Computed values

PdSeS (#19), scheme: MBD-FI, parts: layers by the tool for HSE06 with many-body dispersion => exfoliation energy E_exf at the HSE06 level with no vdW term -4.5 meV/Å²